r2SCAN molecular dynamics gives the recoil ejection of F from the surface of (100) surface of TiN, initially bare, with 11.2 fluorine atoms added per square nanometer (momentum imparted along the outward normal to the topmost atom, F, held to the surface by 1 F-Ti bond, 0.71 nm² surface cell at 0 K) (remark: not checked against measurements; from the kinematics of one elastic head-on hit from behind, so not a sputtering threshold) a minimum He ion energy to give the threshold recoil of 10.9 eV, a minimum Ne ion energy to give the threshold recoil of 6.28 eV, a minimum Ar ion energy to give the threshold recoil of 7.18 eV, a minimum Kr ion energy to give the threshold recoil of 10.4 eV, a minimum Xe ion energy to give the threshold recoil of 14.2 eV and a minimum electron energy to give the threshold recoil of 51.7 keV.
r2SCAN gives the H_i defect in β-Ga2O3 (C2/m) (charge +1, Cs symmetry, local vibrational mode: the highest of 3, mainly a stretch of O-H) (remark: rough, as the stretch pulls hard on its neighbours) a harmonic wavenumber of 2036 cm-1, a harmonic wavenumber (D in place of the defect's H) of 1507 cm-1 and a harmonic wavenumber (¹⁸O in place of ¹⁶O at an O 1.06 Å from the defect's H) of 2027 cm-1.
scalar-relativistic r2SCAN gives a single gas-phase pair of neutral Mg and Ga atoms (projectile: Ga, target: Mg at rest, energy: lab frame, scattering: classical, potential: repulsive part, state: lowest found) (remark: not checked against measurements) a nuclear stopping cross section (at 387 eV) of 435 eV Å², a nuclear stopping cross section (at 1161 eV) of 773 eV Å², a nuclear stopping cross section (at 3869 eV) of 1250 eV Å² and a nuclear stopping cross section (at 11606 eV) of 1720 eV Å².
CCSD(T)//ωB97X-D3(BJ) gives the gas-phase ion-pair formation e⁻ + AlCl(NMe3) → Al(NMe3)⁺ + Cl⁻ + e⁻ (remark: not checked against measurements) a thermochemical threshold energy at 0 K of 6.27 eV.